compound  theory  remark  result
amorphous Zr₂₄.₃Hf₈.₇La₃.₃O₄₉N₁₄.₆  r2SCAN with HSE06's shift  a learned potential made the glass  computed Tauc gap 3.63 eV; n at 633 nm 2.333
amorphous Y₂₆.₈La₁₃.₂O₆₀  r²SCAN  a learned potential made the glass  low-frequency dielectric constant 21.0